First-principles data

formula & symmetry & case & theory & remark & energy of substitution [eV] \\
\hline
CoNi$_{3}$Si$_{8}$ & C2/m, #12 & Zn$_{Ni}$ defect (site 2 of 2), 1 of 9 replaced & PET-OMat-S (machine-learned potential) & - & 2.94 \\
Ga$_{5}$AlAs$_{4}$Sb$_{2}$ & P1, #1 & Ge$_{Ga}$ defect (site 3 of 5), 1 of 10 replaced & PET-OMat-S+D3(BJ) (machine-learned potential) & - & 0.71 \\
lanthanum copper oxysulfide & P4/nmm, #129 & Se$_{S}$ defect, 1 of 8 replaced & AM05 & doubtful: it includes the strain energy of another functional's geometry & 0.15 \\
Ga3Al2N5 & Cm & Sn substituting for Al (site 1 of 2), 1 in 6 & DFT-PBE & doubtful: it includes the strain energy of another functional's geometry & 5.32 \\
BaAlSiH & P3m1, #156 & Sn$_{Al}$ defect, at a (0001) biaxial strain of +0.5% (ordered structure's axes), site fraction 1/9 & WC & doubtful: it includes the strain energy of another functional's geometry & 0.81 \\
AgCuIn$_{4}$ & I422, #97 & Mg$_{Ag}$ defect, 1 of 4 replaced & DFT-PBE & - & 0.08 \\
PbAs$_{2}$O$_{6}$ & P$\bar{3}$1m, #162 & Ti$_{As}$ defect, 1 of 6 replaced & SevenNet-l3i5 (machine-learned potential) & - & -4.53 \\
K$_{2}$Hg$_{2}$BiSb & P$\bar{6}$m2, #187 & In$_{Hg}$ defect (next to 3 Sb), 1 of 8 replaced & DFT-PBEsol & - & 0.57 \\
WMoSe$_{3}$Te & P3m1, #156 & Ta$_{W}$ defect, 1 of 4 replaced & optB88-vdW & doubtful: it includes the strain energy of another functional's geometry & -0.74 \\
rock-salt rubidium iodide & - & Se$_{I}$ defect, 1 of 16 replaced & DFT-PBE & - & 2.57 \\
Fe$_{7}$Co & Im$\bar{3}$m, #229 & Ni$_{Co}$ defect, 1 of 4 replaced & MACE-MPA-0 (machine-learned potential) & - & 0.23 \\
phosphorus & - & Ge$_{P}$ defect in a sheet, 1 of 32 replaced & DFT-PBEsol & - & 1.18 \\
hexagonal lithium phosphide & P6$_{3}$/mmc, #194 & Si$_{P}$ defect, 1 of 6 replaced & PBE+D3(BJ) & doubtful: it includes the strain energy of another functional's geometry & 2.77 \\
SnSi$_{5}$C$_{6}$ & P3m1, #156 & P$_{Si}$ defect (site 1 of 5), 1 of 15 replaced & DFT-PBE & - & 1.86 \\
WMoSe$_{2}$Te$_{2}$ & P3m1, #156 & S$_{Se}$ defect (site 1 of 4), 1 of 12 replaced & r²SCAN+rVV10 & - & -0.44 \\
ordered In$_{0.5}$Ga$_{0.5}$P & R3m, #160 & Hg$_{In}$ defect (site 1 of 2), 1 of 8 replaced & MACE-MPA-0 (machine-learned potential) & - & 0.73 \\
ScZnAlO$_{4}$ & R3m, #160 & Hg$_{Al}$ defect, 1 of 4 replaced & DFT-PBEsol & - & 8.62 \\
ordered Ti$_{0.5}$Hf$_{0.5}$O$_{2}$ & F$\bar{4}$3m, #216 & Ag$_{Hf}$ defect, 1 of 4 replaced & PET-OMat-S+D3(BJ) (machine-learned potential) & - & 13.85 \\
MoSSe & P$\bar{6}$m2, #187 & Cl$_{Se}$ defect (site 1 of 2), 1 of 12 replaced & MACE-MPA-0+D3(BJ) (machine-learned potential) & - & 0.14 \\
y-yttrium pyrosilicate & - & In$_{Si}$ defect (site 2 of 2), 1 of 8 replaced & DFT-PBEsol & - & 7.68 \\
4H-SiC & P63mc & N substituting for C (site 1 of 2), under -1.6% of biaxial strain in the (0001) plane, 1 in 16 & PET-OMat-S (machine-learned potential) & - & -1.23 \\
InAl$_{2}$P$_{2}$As & Imm2, #44 & Sn$_{In}$ defect, 1 of 5 replaced & DFT-PBEsol & - & 1.05 \\
CaPd$_{2}$Ge$_{2}$ & I4/mmm, #139 & As$_{Ge}$ defect, 1 of 10 replaced & DFT-r2SCAN & - & -0.21 \\
RbMnSb & P4/nmm, #129 & Zn$_{Mn}$ defect, at a (001) biaxial strain of -1.5% (ordered structure's axes), site fraction 1/8 & BLYP & doubtful: it includes the strain energy of another functional's geometry & -0.05 \\
tungsten disilicide & Immm, #71 & Al$_{Si}$ defect, 1-in-18 doping, with -0.5% equibiaxial strain parallel to (100) & PET-OMAD-S (machine-learned potential) & - & 0.25 \\
Hf2ZrC3 & P-3m1 & W substituting for Zr, 1 in 4 & DFT (LDA) & doubtful: it includes the strain energy of another functional's geometry & 1.49 \\
Cd5S4Se & Cm & In substituting for Cd (site 3 of 5), 1 in 15 & DFT-r2SCAN & doubtful: it includes the strain energy of another functional's geometry & 0.89 \\
Ge$_{5}$Si$_{7}$ & R3, #146 & Sb$_{Ge}$ defect (site 5 of 5), 1 of 10 replaced & DFT (LDA) & doubtful: it includes the strain energy of another functional's geometry & 0.99 \\
Ta$_{3}$WMo$_{3}$ & R3m, #160 & Ti$_{Ta}$ defect (site 3 of 3), 1-in-12 doping, with -2.25% equibiaxial strain parallel to (0001) & DFT-PBEsol & - & -0.04 \\
B1 aluminum nitride & - & In$_{Al}$ defect, 1 of 16 replaced & PBE+D2 & doubtful: it includes the strain energy of another functional's geometry & 5.28 \\
magnesium dichloride & P4$_{2}$/mnm, #136 & S$_{Cl}$ defect, 1-in-16 doping, with -1% equibiaxial strain parallel to (001) & DFT-PBEsol & doubtful: it includes the strain energy of another functional's geometry & 2.83 \\
ZrNb3C4 & R-3m & P substituting for C (next to 6 Nb), 1 in 16 & DFT-PBEsol & - & 0.94 \\